Crystal  Symmetry  Case  Method  Remark  Result
hexagonal VN  P-6m2  In impurity, chemical-potential range limited by precipitation of the pure elements or by vacancies forming spontaneously, without other compounds as competing phases  r2SCAN  this method missed its lab check; a structure wasn't relaxed in its final electronic state; this route is in doubt  equilibrium activation energy for diffusion by the V vacancy mechanism, relative to its most stable site (V-rich limit) 6.38 eV; activation energy for N-vacancy-mediated diffusion at equilibrium under V-rich conditions, referenced to the most stable site 7.85 eV; activation energy for V-vacancy-mediated diffusion at equilibrium under N-rich conditions, referenced to the most stable site 3.67 eV; equilibrium activation energy for diffusion by the N vacancy mechanism, relative to its most stable site (N-rich limit) 15.97 eV
trigonal V2N  P-31m  Ag impurity, chemical-potential range limited by precipitation of the pure elements or by vacancies forming spontaneously, without other compounds as competing phases  RPBE on r²SCAN geometries  the same calculation in r2SCAN missed its lab check  equilibrium activation energy for diffusion by the V vacancy mechanism, relative to its most stable site (V-rich limit) 4.73 eV; activation energy for V-vacancy-mediated diffusion at equilibrium under N-rich conditions, referenced to the most stable site 3.46 eV